Computed values

Q: What does r2SCAN meta-GGA give for Mg5Rh2Au (space group Pbam)?
A: The states at Fermi level with spin-orbit coupling is 0.47 per eV per atom.